Simulation summary

CdHPO₃ (space group R-3) | DFT-r2SCAN | calculated Eg^dir: 4.42 eV
Fe₄Ni₃Pt₄ (space group Immm) | DFT-r2SCAN | formation enthalpy: -0.2 eV/atom
Zr4Ni7Ge6 (space group Im-3m) | DFT-r2SCAN | orbital-resolved DOS at EF for Zr 4d (eV⁻¹ per Zr atom): 0.97 | orbital-resolved DOS at EF for Ni 3d (eV⁻¹ per Ni atom): 0.88 | orbital-resolved DOS at EF for Ge 4s (eV⁻¹ per Ge atom): 0.027 | orbital-resolved DOS at EF for Ge 4p (eV⁻¹ per Ge atom): 0.30
KAgYCl₅ (space group C2/c) | r²SCAN+rVV10 | atomic volume: 28 A^3/atom
YSbO₄ (space group C2/c) | DFT-r2SCAN | Y 4d electron count per atom (filled states): 1.1 | mean energy of the filled yttrium 4d states measured from the valence band edge: -2.58 eV | Sb 5s electron count per atom (filled states): 0.7 | mean energy of the filled antimony 5s states measured from the valence band edge: -7.71 eV | Sb 5p electron count per atom (filled states): 1.1 | mean energy of the filled antimony 5p states measured from the valence band edge: -4.41 eV
CaSc₂ZrO₆ (space group R3) | DFT-r2SCAN | pressure coefficient of the band gap dE_g/dP: 15.7 meV/GPa | calculated volume deformation potential of the band gap aV: -2.50 eV | calculated change in the smallest direct energy gap per unit volumetric strain: -2.64 eV | modulus of hydrostatic compression: 159 GPa
K₂Sc₂Bi₂S (space group I4/mmm) | r²SCAN+rVV10 | imaginary part of the interband dielectric function at 0.5 eV: 3.7 | imaginary part of the interband dielectric function at 0.75 eV: 3.8 | imaginary part of the interband dielectric function at 1 eV: 5.1 | imaginary part of the interband dielectric function at 1.25 eV: 7.1 | imaginary part of the interband dielectric function at 1.5 eV: 9.6 | imaginary part of the interband dielectric function at 2 eV: 8.5
Fe₂V₂O₇ (space group C2/m) | r²SCAN+U | iron electric field gradient (Vzz): 18.4 ×10²¹ V/m² | EFG asymmetry parameter η at the Fe site: 0.24 | vanadium electric field gradient (Vzz): 6.91 ×10²¹ V/m² | EFG asymmetry parameter η at the V site: 0.26 | magnitude of the V quadrupole coupling constant: 8.69 MHz | maximum vanadium nuclear quadrupole resonance (NQR) frequency: 1.85 MHz
Sr₂RhPdAl₆ (space group R-3m) | DFT-r2SCAN | mean interband ε″ (800–2500 nm): 31
x-Ca2SiO4 (space group P21/c) | DFT-r2SCAN | C44: 41.9 GPa | C55: 29.8 GPa | C66: 32.3 GPa | C15: 12.6 GPa | C25: -17.7 GPa | C35: 26.8 GPa
K₃Pt₂S₄ (space group Cmcm) | r²SCAN+rVV10 | DOS at the Fermi level (SOC included): 0.42 per eV per atom | SOC-corrected cohesive energy: 3.86 eV/atom
Sr₇H₁₂At₂ (space group P-6) | DFT-HSE06 | calculated VBM–CBM gap: 4.1 eV
SrLaAuSi₃ (space group Fmmm) | DFT-r2SCAN | lightness in the CIE L*a*b* color space: 72 | redness (a*): -2 | CIELAB b*: 1 | C* value in CIELAB color space: 2
CrFe (space group P4/nmm) | DFT-r2SCAN | mean interband ε″ (800–2500 nm): 40
BaSc₂Sn₂O (space group P4/mmm) | DFT-r2SCAN | spectral reflectance R(λ) at 450 nm: 38 % | spectral reflectance R(λ) at 550 nm: 43 % | spectral reflectance R(λ) at 633 nm: 41 % | spectral reflectance R(λ) at 650 nm: 41 %
La₂Au₃Sn (space group Pmm2) | DFT-r2SCAN | B0: 78 GPa